Formula; Space group; System; Method; Remark; Result
Ti10O13; #12; -; r2SCAN meta-GGA; -; mean atomic volume 10.0 A^3/atom
Y2GaAs; #63; -; r2SCAN meta-GGA; -; formation energy per atom -1.28 eV atom⁻¹
W3B2; Cmmm; spin-orbit: if heavy; Eliashberg theory (on r2SCAN's linear response, with PBEsol's spin-orbit correction); -; "r2SCAN-based isotropic Migdal–Eliashberg critical temperature corrected for spin-orbit interaction where applicable 4.2 K; anisotropic Eliashberg Tc with the r2SCAN functional (incl. SOC correction, if any) 4.2 K; electron-phonon mass enhancement parameter λ 0.64; logarithmic average phonon frequency ω_log 20.2 meV; γ (r2SCAN, with SOC correction if any) 7.45 mJ/(mol K²); defect-free London length λ_L calculated with r2SCAN, including the spin-orbit correction if any 38 nm"
Cs4BaF6; R-3c; -; r2SCAN meta-GGA; -; "G 8 GPa; Young's modulus E 22 GPa"
Y2Co3Al9; Cmcm; -; r2SCAN meta-GGA; -; incompressibility 120 GPa
Sc3AsTe2; #166; -; vdW-DF3-opt2; -; magnetization M 0.00 μB/atom
Cu2SiSe3; Cc; -; r2SCAN+rVV10; -; "G 32 GPa; Young's modulus E 83 GPa"
WC-type HfS; -; -; r2SCAN meta-GGA; only rough, in a semimetal; intermediate-to-maximum principal plasma frequency ratio 0.77